DFT results

Calculations on YB12 (Fm-3m, #225) with r²SCAN yield a max. phonon frequency of 1048 1/cm, a DOS-weighted average phonon frequency ωav of 625 1/cm, a Debye temperature ΘD based on the mean phonon frequency ⟨ω⟩ of 1200 K, a largest gap in the phonon spectrum of 42 1/cm, a ZPE of 116.3 meV atom⁻¹ and a cv at 298 K of 0.760 kJ/(kg K). When it is measured, the Debye temperature is 1040 K (cubic, approximate).
With r²SCAN, we obtain for Mg2MnN2 (C2/m) a max. phonon frequency of 702 1/cm, a DOS-weighted average phonon frequency ωav of 369 1/cm, a Debye temperature ΘD based on the mean phonon frequency ⟨ω⟩ of 707 K, a largest gap in the phonon spectrum of 12 1/cm, a ZPE of 68.6 meV atom⁻¹ and a cv at 298 K of 0.719 kJ/(kg K).